Computed values

indium gallium zinc oxide InGaZnO4 (P2/m, monoclinic), (Hf(In)–V(In)) defect complex, row-wise Ga–Zn order, spin-1/2 centre of charge -1, on the In site with 6 In–O bonds averaging 2.19 Å and the In site with 6 In–O bonds averaging 2.19 Å, symmetry close to C1; r2SCAN on HSE06 geometries; sum of Ga atomic spin populations: 0.00 electrons; sum of Hf atomic spin populations: 0.00 electrons; sum of In atomic spin populations: -0.01 electrons; sum of O atomic spin populations: 0.99 electrons; sum of Zn atomic spin populations: 0.03 electrons